First-principles data

RPBE//r2SCAN+rVV10 predicts that the reaction Al* + 3 F* + 2 SiBr4(g) → Al vacancy + AlFBr2(g) + 2 SiFBr3(g) at a top Al atom (originally bonded to 2 O and 2 F) on amorphous Al2O3 with 7.2 F per nm² (1.11 nm² cell) (remark: r2SCAN+rVV10 missed its lab check on which materials etch; one patch of a glass that a learned potential made; the surface is metastable, as it has a lower form) has an energy of the overall reaction per atom removed of 1.23 eV. rev-vdW-DF2//r2SCAN+rVV10 gives the reaction Al* + 3 F* + 2 H2(g) → Al vacancy + AlH2F(g) + 2 HF(g) at a top Al atom (originally bonded to 5 F) on (11-20) surface of α-AlF3 (1.39 nm² cell) (remark: r2SCAN+rVV10 missed its lab check on which materials etch) an energy of the overall reaction per atom removed of 6.81 eV. rev-vdW-DF2//r2SCAN+rVV10 predicts that the reaction Hf* + 4 F* + 3 Al(CH3)3(g) → Hf vacancy + HfF(CH3)3(g) + 3 AlF(CH3)2(g) at a top Hf atom (originally bonded to 6 F) on amorphous-phase HfF4 (1.39 nm² cell) (remark: r2SCAN+rVV10 missed its lab check on which materials etch; one site of one small amorphous model) has an energy of the overall reaction per atom removed of 2.97 eV. RPBE//r2SCAN+rVV10 predicts that the reaction Hf* + 4 F* + 2 pyridine(g) → Hf vacancy + HfF4(py)2(g) (py = pyridine) at a top Hf atom (originally bonded to 6 F) on (100)-oriented HfF4 surface (1.52 nm² cell) (remark: not checked against measurements) has an energy of the overall reaction per atom removed of -0.37 eV. r2SCAN+rVV10 predicts that the reaction Ga* + 3 F* + Hacac(g) → GaF2(acac)(g) + HF(g) at the added Ga atom (originally bonded to 6 F) on GaF3(01-12) with one added GaF3 unit (2.01 nm² cell) (remark: this method missed its lab check on which materials etch) has an energy of the overall reaction per atom removed of 1.91 eV. HSE06-D3(BJ)//r2SCAN+rVV10 gives the reaction Zr* + 4 F* + 4 HCl(g) → Zr vacancy + ZrCl4(g) + 4 HF(g) at a top Zr atom (originally bonded to 6 F) on (-111) crystal plane of beta-phase ZrF4, as a surface (1.80 nm² cell) (remark: r2SCAN+rVV10 missed its lab check on which materials etch) an energy of the overall reaction per atom removed of 2.97 eV. rev-vdW-DF2//r2SCAN+rVV10 gives the etch reaction LaF3(s) + HCl(g) → LaF2Cl(g) + HF(g) of LaF3 (bulk) (P-3c1) (remark: only r2SCAN+rVV10 has a lab check's verdict) an energy of the overall reaction per atom removed of 4.00 eV. ωB97M-V//r2SCAN+rVV10 gives the etch reaction HfO2(s) + 4 iPrOH(g) → Hf(OiPr)4(g) + 2 H2O(g) of HfO2 (bulk) (P21/c) (remark: only r2SCAN+rVV10 has a lab check's verdict) an energy of the overall reaction per atom removed of 1.87 eV. r2SCAN+rVV10 predicts that the reaction Ga* + 3 HCOOH(g) → Ga vacancy holding 3 H + Ga(HCOO)3(g) at a top Ga atom (originally bonded to 3 O) on β-Ga2O3 (010), clean surface (1.37 nm² cell) (remark: this method missed its lab check on which materials etch; the surface is metastable, as it has a lower form) has an energy of the overall reaction per atom removed of -3.50 eV.